Task: estimate the AM05 result for a Sc-on-Ti substitution (site 2 of 2) in Hf2Ti2SSe7 [P3m1, #156] (25% Sc-doped) (remark: doubtful: the average over energy may be far from the value at the Fermi level itself, and can even change the other way).
Answer: average DOS within approximately ±0.4 eV of the Fermi level 0.296 states/eV per atom

Task: estimate the HISS result for SrIr4Ga2Ge4 [I-42m].
Answer: calculated VBM–CBM gap 0.44 eV

Task: estimate the DFT (r2SCAN) result for Ta2NbRu2Cu(110) surface [P4mm, #99] (thickness t = 4.3 Å).
Answer: surface energy γ 2.26 J/m²

Task: estimate the DFT (r2SCAN) result for a neutral Zn vacancy (next to 4 S) in Mg2Zn3S4Se [Cm] (30-atom cell) (remark: doubtful: the moment doesn't fit the electron count, so bands are partly filled on this k-mesh).
Answer: net spin magnetization integrated over the cell 1.667 μB and maximum local spin moment 0.310 μB

Task: estimate the hybrid DFT (HSE06) result for ScRuNiZn(110) surface [F-43m, #216] (thickness t = 6.4 Å).
Answer: work function Φ 4.18 eV

Q: What does PET-MAD-S 1.6+D3(BJ) (machine-learned potential) give for RhSbS3 [P2_1/m, #11]?
A: The lowest zone-center optical phonon frequency (negative if imaginary) is 64.32 cm-1.

Q: What does DFT-PBEsol give for AgCdInS3 [Cm]?
A: The bulk modulus is 62 GPa.

Q: What does SevenNet-0 (machine-learned potential) give for a N-on-O substitution in MgLa2NbO6 [R-3, #148] (1 out of 18)?
A: The substitutional energy is 2.06 eV.

Q: What does DFT (r2SCAN) give for B substituting for Ga (next to 1 P and 3 Sb) in Ga4Al2P3Sb3 [Pm] (1 in 8)?
A: The substitutional energy is 1.17 eV.

Task: estimate the r2SCAN+D3(BJ) result for LaLuO2Bi2S4 [Imma, #74].
Answer: atomic volume 21.8 Å³/atom

Q: What does DFT-PBEsol give for the neutral As self-interstitial in In4PAsSb2 [I-42m, #121] (simulation box of 32 atoms)?
A: The calculated energy gap between occupied and unoccupied states is 0.000 eV.

Task: estimate the DFT-PBEsol result for CoCu2Al3 [P3m1, #156].
Answer: average DOS within approximately ±0.2 eV of the Fermi level 0.482 states/eV per atom, spin polarisation near the Fermi level -8.04 %, G_H 57.85 GPa, E_Hill 151.0 GPa, stiffness matrix element C11 200.1 GPa and stiffness matrix element C12 96.30 GPa